Computed values

formula	space group	case	functional	remark	result
zinc-blende AlSb	-	H interstitial (H_i), -1 charge state, 1 × 10²⁰ defects per cm³, excluding phonon scattering by free carriers	PBEsol (partly with r2SCAN force constants) + T-matrix and Boltzmann transport	the same calculation in r2SCAN missed its lab check on dopants that give free carriers; the defect's scattering is probably a little low	drop in κ_lat at room temperature 43 %; increase in thermal resistivity at room temperature 18 m K/kW
oxygen vacancy near the a-SiO2/a-InGaZnO4 interface	-	z = 5.6 Å into amorphous SiO2, with z = 0 at interface 1	TASK	one site in one model; one charge is only metastable; the same calculation in HSE06 missed its lab check	Fermi level above the amorphous InGaZnO4 VBM at which charge states +1 and 0 have equal formation energy 2.52 eV
gaseous FeCl2(CO)	-	name: carbonyldichloroiron	CCSD(T)//ωB97X-D3(BJ)	not checked against measurements; spin-contaminated	EA (vertical) 1.36 eV; EA (adiabatic) 2.38 eV; anion VDE 3.06 eV
amorphous indium gallium zinc oxide with an atomic ratio of In:Ga:Zn = 4:1:1	-	O atom (bonded to 3 In; to 4 In without the defect; 3.25 Å from the defect) at an O vacancy holding two H (charge +2; as one H on metal and a hydroxyl; the missing O was bonded to 4 In; nearest metals In at 2.1 Å, In at 2.2 Å, In at 2.3 Å, In at 2.7 Å and In at 3.6 Å)	r²SCAN	such values missed their lab check; a learned potential made the glass; includes a lasting rearrangement of the glass	NQCC C_Q for ¹⁷O 4.46 MHz; asymmetry η_Q of the quadrupole coupling tensor 0.47
wurtzite GaN with Sr on 4.17% of the cation sites and Hf on 4.17% of the cation sites	-	stress-free, one quasi-random Ga44Sr2Hf2N48 cell, single domain	r2SCAN+rVV10	this method missed its lab check	piezoelectric charge constant d33 4.0 pm/V; piezoelectric charge constant d31 -1.9 pm/V; piezoelectric charge constant d15 -3.8 pm/V; d33,f of a substrate-clamped film along the c axis 2.85 pm/V
additional O atom in a-W2C	-	single-cell value, strongest binding site, W neighbor distances 2.04/2.07/2.09/2.10 Å, w/o ZPE	RPBE on rescaled r2SCAN geometries	not checked against measurements; a learned potential made the glass	ΔE_sol per atom from triplet O2(g) at the lowest-energy site -1.34 eV
monoclinic HfO2	-	C-Mg pair (C_O–Mg_Hf), charge +2, at a 3-fold site of O, C1 symmetry, local vibrational mode: the 2nd highest of 3, mainly a stretch of O-C	PBEsol at r2SCAN's lattice	its lab check passed, but had no case like this	ω_harm 1112 cm⁻¹
gas-phase dissociation MoCl4(NCMe) → MoCl3(NCMe) + Cl	-	NCMe: acetonitrile	B2GP-PLYP-D3(BJ)//ωB97X-D3(BJ)	not checked against measurements	bond dissociation energy (BDE) at 0 K 3.54 eV
W(NtBu)2(NMe2)2 adsorbed on bare bixbyite In2O3(111)	-	molecular adsorption, coverage 0.56 nm⁻²	r2SCAN+rVV10	-	slab deformation energy 0.43 eV; adsorbate deformation energy 1.54 eV; interaction energy of the deformed adsorbate and surface -4.70 eV; ΔE_c,nl on adsorption (nonlocal dispersion term) -1.13 eV
amorphous indium gallium zinc oxide with an atomic ratio of In:Ga:Zn = 5:1:3	-	In atom (with a share of the trapped electrons; neighbours O at 2.06, 2.13 and 2.20 Å; nearest metal Zn at 2.56 Å; 2.83 Å from the defect) at interstitial H (charge -1; as a hydroxyl; nearest metals Zn at 2.7 Å, In at 2.8 Å, In at 2.8 Å, In at 2.8 Å and Zn at 2.9 Å)	HSE06 on r2SCAN geometries	such values missed their lab check, which had only other elements; a learned potential made the glass; it may ionize in a larger cell; metals trap two of the electrons, and in HSE06 such forms are almost never as stable as charge +1; includes a lasting rearrangement of the glass	¹¹⁵In nuclear quadrupole coupling constant (C_Q) -453 MHz; asymmetry η_Q of the quadrupole coupling tensor 0.53
the aqueous cleavage of the Si-N bond of Si(OSiH3)2(NH2)-NHSiH3 (a cluster model of silicon oxynitride) by H3PO4	-	3 further explicit waters, etchant at 1 mol/L, associative path	PBE0-D3(BJ)/SMD//B3LYP-D4	this method missed its lab check; probably overstates the barrier, as another protonated group would leave first; ωB97M-V's Si-N barriers are far below those from measured etch rates	free energy of activation ΔG_act (25 °C, max. rise from reactants or any prior minimum) 23.9 kJ mol⁻¹; log10(k_Eyring/s⁻¹) per bond at 25 °C with 1 mol/L etchant 8.6
2H-WSe2	P63/mmc	substitutional Pd impurity at the W site (Pd_W)	DD-RSH-CAM	-	ZPL energy for electron capture by the 0 charge state 0.77 eV; lattice relaxation energy for electron capture by the 0 charge state 0.06 eV; emission peak energy for radiative electron capture in charge state 0 0.70 eV; luminescence band width at room temperature for capture of an electron by the defect with charge 0 0.13 eV
SiI3OC(CH3)(CHC(CH3)(O))* → acac* + SiI3* on the Si-terminated CoSi2(111) surface	-	acac: acetylacetonate	rev-vdW-DF2	not checked against measurements; a lower, chelated state may have been missed	reaction energy for separately adsorbed reactants and products -0.68 eV
gas-phase reaction Pt(tfac)2 → Pt(tfac) + tfac	-	tfac: trifluoroacetylacetonato	a collision-limit estimate on ωB97M-V//PBE0-D3(BJ)	not checked against measurements	log10(k∞,max/s⁻¹) at 200 °C -27.7; log10(k∞,max/s⁻¹) at 300 °C -18.9; log10(k∞,max/s⁻¹) at 400 °C -12.7
Σ29 (520)[001] symmetric tilt grain boundary in CsCl-type RuAl	-	-	r²SCAN	not checked against measurements; a lower structure may exist	ideal work of separation 3.71 J/m2
a single N adatom on Cu(110)	-	-	GGA-PBEsol	not checked against measurements	E_b of the adatom relative to the free atom (negative = bound) -4.717 eV
non-crystalline SiOₓ of composition x = 1.75 (Si40O70 cell)	-	reaction Si-O + NH3 → Si-NH2 + H-O of one molecule with one Si-O bond, for a representative 1.63 Å Si–O bond, attacked Si coordinated by 3 O and 1 Si, leaving O by 2 Si, Si–O–Si angle 144°	transition-state theory on r2SCAN+rVV10	not checked against measurements; the glass is a bond-switching model; may be several orders of magnitude too high; no tunnelling or back reaction	lg k at 25 °C (rate constant k in s⁻¹, reactant molecule already beside the bond) -32.4; log10 per-bond rate (s⁻¹, equilibrated with 1 bar of gas, 25 °C) -32.4
gas-phase dissociative electron attachment e⁻ + InH2(hmds) → InH(hmds)⁻ + H	-	hmds: bis(trimethylsilyl)amido	ωB97M-V//ωB97X-D3(BJ)	not checked against measurements	thermochemical onset at 0 K 0.98 eV
Cl-saturated Si(001)-(2×1) surface	-	reaction BH3(g) + Cl* → BH2* + HCl(g) (exchange with a surface group; the two bonds swap partners) at a surface Ge atom next to Si, cell area 2.36 nm²	HSE06-D3(BJ)//r2SCAN+rVV10 with a CCSD(T) cluster correction	not checked against measurements	activation energy from the adsorbed state 2.03 eV; TS energy relative to isolated reactants 1.81 eV; E_a,rev (from adsorbed products) 1.77 eV; overall E_a (max. rise from any state to a later state, incl. desorption) 2.03 eV
hafnon (HfSiO4)	-	Si-vacancy pair (Si_Hf–V_O), charge +2, Cs symmetry, atom: the defect's Si, with 6 O and 1 Si as neighbours	r²SCAN	-	Einstein frequency along the stiffest axis (all other atoms fixed) 455 cm⁻¹; second-highest vibrational wavenumber from the single-atom partial Hessian (all other atoms frozen) 414 cm⁻¹; single-atom vibrational frequency in the softest direction with all other atoms frozen 408 cm⁻¹
fluorinated α-Al2O3(1-102), with 8.2 terminal F and 8.2 bridging F per nm²	-	etch step *AlF3 + HCl(g) → *AlF3-Cl + H (on 1 O) (HCl splitting its H-Cl bond), cell area 1.22 nm²	r2SCAN+rVV10	not checked against measurements; a higher saddle may lie on the way; a lower path may exist; a surface atom is also pulled from its site; the saddle covers only a later part of the step; the surface is metastable, as it has a lower form	activation energy from the adsorbed state 2.13 eV; TS energy relative to isolated reactants 1.83 eV; overall E_a (max. rise from any state to a later state) 2.13 eV
4H-SiC	-	Ni interstitial (Ni_i), 4H polytype, charge +1, spin 1/2, about Cs symmetry, nucleus: Ni with 4 C at 1.90 to 2.07 Å and 6 Si at 2.22 to 2.37 Å, part of the defect and with the most spin	PBEsol on HSE06 geometries	-	spin-up minus spin-down electron count in the atom's Voronoi cell 0.294 electrons
Ru on the Al site at the Σ5 (210)[001] symmetric tilt grain boundary of L1_2 Al3Sc	-	segregant areal density 2.68 nm^-2	r²SCAN	-	shortest ruthenium-aluminum distance 2.43 Å; shortest ruthenium-scandium distance 2.95 Å; change in grain boundary normal expansion with respect to the clean boundary -0.20 Å
Mo(N(CH3)2)2(NH3) adsorbed on Mo/N-terminated β-Mo2N(001)	-	-	r2SCAN+rVV10//rev-vdW-DF2	the same calculation in rev-vdW-DF2 missed its lab check	ΔE_form (ref. Mo(s), CH4(g), NH3(g), H2(g)) 1.13 eV